Computed values

Within r2SCAN, AgCuMgSnTe4 [#82] (+2% uniaxial deformation along [001]) is found to have a mean transverse strain of -0.760 %.